{"formula": "CdPb2SeTe2", "sg": "I-4m2", "case": "on the lattice of CdHg2SeTe2", "xc": "DFT (r2SCAN)", "lowest optical phonon at the zone centre (negative if imaginary) [cm⁻¹]": -60.85}
{"formula": "CdSn₂I₆", "sg": "C2/m", "case": "under uniaxial strain of -0.5% in the [100] direction", "xc": "rVV10", "lowest optical phonon at the zone centre (negative if imaginary) [cm⁻¹]": 18.63}